{"formula": "GaN", "case": "Fe–vacancy defect pair (Fe_Ga–v_Ga), charge -2, spin 3, about C1 symmetry, nucleus: Ga with 4 N at 1.93 to 1.95 Å, 3.21 Å from the atom with the most spin", "xc": "hybrid DFT (HSE06)", "remark": "the isotropic part lacks core polarization", "isotropic hyperfine parameter a(⁶⁹Ga) [MHz]": 5.69, "Ga-69 dipolar hyperfine constant A_dip (A∥ = A_iso + 2A_dip) [MHz]": 0.64}
{"formula": "beta-Ga2O3", "sg": "C2/m, no. 12", "case": "Cr substituting for Ga, charge 0, spin 3/2, on the Ga site with 6 O at a mean 2.00 Å, about Cs symmetry, nucleus: Ga with 4 O at 1.83 to 1.87 Å, 3.41 Å from the atom with the most spin, mean of 2 alike", "xc": "PBEsol on HSE06 geometries", "remark": "the isotropic part lacks core polarization", "isotropic hyperfine parameter a(⁶⁹Ga) [MHz]": 9.79, "Ga-69 dipolar hyperfine constant A_dip (A∥ = A_iso + 2A_dip) [MHz]": 0.67}